Calculated properties

Ta on Hf's site next to interstitial H in HfO2 (space group Pca21) (charge -3, spin 1/2, about C1 symmetry, nucleus: O with 3 Hf at 2.04 to 2.61 Å and 1 Ta at 2.11 Å, 2.11 Å from the atom with the most spin) was studied in DD-PBE0 on HSE06 geometries (remark: the electron may be partly the host's own), where its isotropic hyperfine interaction with the oxygen-17 nucleus equals -0.35 MHz, its A_dip(¹⁷O) (A∥ = A_iso + 2A_dip) equals -4.75 MHz and its Voronoi spin population of the atom equals 0.041 electrons.